Simulation summary

Crystal & Symmetry & Case & Theory & Result \\
\hline
Ag5In2(010) slab & #66 & - & r2SCAN & surface energy 0.8 J/m² \\
NdFe5Ga7 & Imm2 & (010) surface & r2SCAN & surface energy 1.4 J/m² \\
K2HgGeTe4 & I-42m & - & HSE06 & calculated least direct gap 1.07 eV; calculated band gap with spin-orbit coupling 0.75 eV \\
Ti8CN7 & #225 & - & r2SCAN & resistivity times mean free path 8.8 10⁻¹⁶ Ω m²; resistivity times mean free path, along the best axis 8.8 10⁻¹⁶ Ω m²; resistivity times mean free path, along the worst axis 8.8 10⁻¹⁶ Ω m²; spin polarisation of the current, negative for the minority spin 0.00 % \\
ZrFe3Ge2 & #191 & - & r2SCAN & density 7.66 g/cm³; energy above competing phases 84 meV/atom; cohesive energy 4.83 eV/atom; states at Fermi level 0.24 per eV per atom \\
TlHg4Se5(11-20) slab & #160 & - & r2SCAN & adsorption energy of H by r2SCAN 0.279 eV; adsorption energy of CO by r2SCAN -0.11 eV; adsorption energy of H less that of CO by r2SCAN 0.39 eV \\
Cu9SbAs2S12 & #121 & - & HSE06 & formation energy -0.3 eV per atom \\
Hf2Pd3Zn(0001) slab & #164 & - & r2SCAN & adsorption energy of whole H2S in r2SCAN -0.67 eV \\
Rb2ZrV2O8 & P-3 & - & r2SCAN+U & shear modulus 16 GPa; Young's modulus 40 GPa \\
In8As7N & F-43m & - & HSE06 & calculated band gap 0.0 eV \\
Ag2In2GeSe6 & #9 & - & r2SCAN & density 5.57 g/cm³; energy above competing phases 10 meV/atom; cohesive energy 3.16 eV/atom \\
wurtzite magnesium telluride & #186 & - & G0W0 from r2SCAN (with r2SCAN's spin-orbit coupling added) & calculated least direct gap by G0W0 with spin-orbit coupling 3.88 eV; calculated excess of the least direct gap over the band gap by G0W0 with spin-orbit coupling 0.00 eV \\